Calculated properties

formula; symmetry; case; functional; result
VMnGa; I4mm; constrained to the VMnAl lattice; PBEsol; lowest Γ-point phonon frequency excluding acoustic modes (imaginary reported as negative) 182.7 1/cm
ScNiCu; Imma; -; r2SCAN; "e-ph coupling constant 0.320; electron mean free path at 300 K 5.469 nm"
Hg3SSeTe; Imm2; -; rev-vdW-DF2; mean atomic volume 31.2 Å3/atom
ZnInGaSe4; I-4; -; r²SCAN+D4; mean atomic volume 25.3 Å3/atom